First-principles data

formula; symmetry; case; theory; result
Ruddlesden–Popper Sr4Ti3O10; -; -; r²SCANh; energy of formation -3.44 eV per atom
Cs2HgAsBr6; Fm-3m; element: Hg; r²SCAN; mean screening shift of Hg 4f7/2 -0.17 eV
CaPdIn2; Cmcm; -; r²SCAN+rVV10, with independent particles; "film's extinction coefficient k at 193 nm 1.73; film's refractive index n at 193 nm 1.16; thickness for an optical density of 3 at 193 nm 64 nm"
Bi2SnS4; R-3m; -; strained cells' stresses (r²SCAN+rVV10); longitudinal modulus, as AMSET was given it 70 GPa